With r2SCAN+rVV10, we obtain for tetragonal Gd-Os compound Gd2Os(001) surface [I4/mmm, tetragonal] a work function Φ of 3.4 eV. With r2SCAN, we obtain for cubic Hf3Cu3N (hafnium copper nitride) [Fd-3m, cubic] an E_form of the lowest-energy stoichiometric antisite pair of 2.19 eV.